First-principles data

Q: What does DFT (r2SCAN) give for PtZn7Ag (Fmm2, #42)?
A: The lattice parameter a is 3.864 Å, the unit-cell parameter b is 11.57 Å, the c lattice constant is 11.58 Å, the density is 9.757 g cm⁻³ and the mean nearest-neighbour distance is 2.660 Å.

Task: estimate the vdW-DF-cx result for Ag4Mg5Ga (P4/mmm, #123) (remark: doubtful: it includes the strain energy of another functional's geometry).
Answer: ΔHf -0.21 eV atom⁻¹

Task: estimate the DFT-PBEsol result for CoPtAs (F-43m, #216).
Answer: volume 14.7 A^3/atom

Q: What does MS1 give for TeAsI (Cm, #8) (Pm order with 50% unlike pairs) (remark: doubtful: it includes the strain energy of another functional's geometry)?
A: The energy relative to the P21/m ordering is 10.02 meV per atom.

Q: What does r2SCAN+D3(BJ)-ATM give for C12H4F4Cl2O2 (P-1, #2)?
A: The theoretical VBM–CBM gap is 1.40 eV.

Task: estimate the LDA+U result for H4MnO2Cl2 (C2/m, #12) (+3% uniaxial strain along [001]) (remark: not the ground state; doubtful).
Answer: hole effective mass mh* harmonically averaged over directions 1.340 m_0

Task: estimate the DFT-PBEsol result for Pd8InSn2 (C2/m, #12).
Answer: mean density of states in a window of roughly ±0.4 eV centred on EF 0.456 states/eV per atom, isotropic shear modulus μ (Hill approximation) 39.81 GPa, VRH Young's modulus 110.2 GPa, VRH Poisson's ratio 0.384, polycrystalline longitudinal elastic wave velocity vl 4.320 km/s and S-wave velocity of the polycrystalline material 1.873 km/s

Q: What does hybrid DFT (HSE06) give for BaCa5O6 (C2/m, #12) (+3% biaxial strain in the (001) plane)?
A: The volume is 15.7 A^3/atom.

Q: What does PET-MAD-S 1.6 (machine-learned potential) give for Ga5AlN2P4 (P3m1, #156)?
A: The lowest zone-center optical phonon frequency (negative if imaginary) is 54.67 cm^-1.

Task: estimate the PET-MAD-S 1.6+D3(BJ) (machine-learned potential) result for hexagonal La2O3 (+1.5% shear strain between [1-100] and [0001]).
Answer: energy difference ΔE with respect to the unstrained lattice 0.631 meV per atom and stress in shear 0.834 GPa

Task: estimate the MS-PBEl result for Ga4AlAs3Sb2 (Imm2) (+1.5% biaxial strain in the (100) plane, other dimensions held) (remark: doubtful: the gap is so narrow that the bands may be crossed or inverted).
Answer: theoretical VBM–CBM gap 0.14 eV

Q: What does EAM (force field) give for Ti4FePd3 (P4/mmm, #123) (remark: without LO-TO splitting)?
A: The highest-frequency Γ mode without LO–TO splitting is 268 cm^-1.

Task: estimate the DFT (r2SCAN) result for SrCaAgMg (Cm).
Answer: B0 25 GPa

Task: estimate the DFT-PBEsol result for Ti5AlC2 (P-6m2, #187).
Answer: theoretical VBM–CBM gap 0.00 eV

Q: What does DFT-PBEsol give for delafossite YCuO2 (R-3m, #166) (+3% biaxial strain in the (0001) plane, other dimensions held)?
A: The hole effective mass mh* harmonically averaged over directions is 1.681 m_0, the energy difference ΔE with respect to the unstrained lattice is 18.92 meV per atom and the average in-plane stress (tensile positive) is 6.861 GPa.

Q: What does DFT-PBEsol give for SrY4Se5 (R-3m, #166)?
A: The volume is 24.1 A^3/atom.